Calculated properties

1. SrAuSbTe3 (010) surface in P21/m, slab thickness = 6.6 Å: r2SCAN theoretical bandgap energy 0.88 eV
2. BaFeCoP2 in I-4m2, neutral vacancy on the Ba sublattice, 25 atoms/cell: HISS density of states within about 0.4 eV of the Fermi energy 0.187 states/eV per atom
3. MnCo5Zn2 (100) surface in I4/mmm, slab thickness = 4.0 Å: HSE06 density of states within about 0.2 eV of the Fermi energy 0.303 states/eV per atom, electron spin polarization in an energy window around EF -15.76 %, largest atomic spin magnetic moment 4.155 μ_B
4. YZr2N3 in I4/mmm: GAM density of states within about 0.4 eV of the Fermi energy 0.279 states/eV per atom
5. AsP3 in Cm, sheet, 4 layers: MVS (remark: doubtful) electron affinity 5.18 eV
6. TlAlF4 in C2/c, neutral vacancy on the Al sublattice, 24 atoms/cell: HSE06 theoretical largest spacing between adjacent energy levels near the Fermi level 3.812 eV, theoretical HOMO-LUMO gap 0.000 eV
7. Ga5AlP2As4 in P3m1, neutral vacancy on the P sublattice (site 1 of 2), 36 atoms/cell: r2SCAN average outward movement of the atoms coordinating the defect site -0.176 angstrom, maximum change in position of a host atom 0.517 angstrom
8. PdAl3 in Pnma, Sn-for-Al substitution (9-fold site), 1 of 24 replaced: optB88-vdW (remark: doubtful: it includes the strain energy of another functional's geometry) substitution energy E_sub 0.73 eV
9. SrCoSeO6 (11-20) surface in P312, slab thickness = 9.7 Å: HSE06 total magnetic moment per atom 0.22 μB/atom
10. ZrFeZn4 in F-43m, Ni-for-Fe substitution, 1 of 4 replaced: PBEsol substitution energy E_sub 0.42 eV
11. Ni3InAl2, film with its surfaces parallel to the (110) planes, approximately 8 Å thick, indexed in the ordered unit cell, with Ga on the outermost Al sites: LDA work function Φ 4.90 eV
12. Tl2RuCl2Br4 (110) surface in C2/m, slab thickness = 17.0 Å: HSE06 (remark: doubtful: this k-mesh is coarse for a metal) ionization potential 6.75 eV